r2SCAN meta-GGA gives interstitial-type O defect near the boundary of non-crystalline Hf0.5Zr0.5O2 on non-crystalline SiO2 (4.0 Å into the amorphous Hf0.5Zr0.5O2 from interface 1, bonded to 3 Hf + 1 O at charge +2, bonded to 1 Hf + 1 Si at charge -2, Fermi level at the VBM of amorphous Hf0.5Zr0.5O2, against O2 molecules) (remark: one site in one model; includes a wider rearrangement of the stack; not converged with the cell's size; its depth differs with its charge; not checked against measurements) an E^f (q = -1) of 1.95 eV and an E^f (q = -2) of 2.28 eV. HISS predicts that interstitial-type O defect near the boundary of non-crystalline HfO2 on non-crystalline InGaZnO4 (5.5 Å past interface 2 into the amorphous HfO2, for q = +2 bound to 2 Hf + 1 O, for q = -2 bound to 3 Hf, EF at the a-InGaZnO4 valence-band edge, reference O2 molecules) (remark: one site in one model; the defect moves or rebonds away from this site; not checked against measurements) has an E^f (q = +2) of -2.94 eV and an E^f (q = 0) of 0.69 eV. r2SCAN meta-GGA predicts that O_i near Al2O3/As-terminated In0.5Ga0.5As(001) (3.1 Å into the In0.5Ga0.5As from interface 1, the upper As-terminated (001) face of In0.5Ga0.5As against Al2O3, bonded to 1 As + 1 Ga at charge 0, bonded to 1 Al + 1 Ga at charge -2, Fermi level at the VBM of In0.5Ga0.5As, against O2 molecules) (remark: one site in one model; its depth differs with its charge; not checked against measurements) has an E^f (q = -2) of -0.81 eV. optB88-vdW//rev-vdW-DF2 predicts that CH on the Al-terminated (110) surface of D0₂₃ ZrAl3 (remark: the same calculation in rev-vdW-DF2 missed its lab check) has an E_form using CH4 gas and H2 gas as references of 0.99 eV.